r2SCAN+U predicts that Ba4Sr2La2Co4O15 [Cc] has a net magnetic moment μ of 0.3 Bohr magnetons per atom.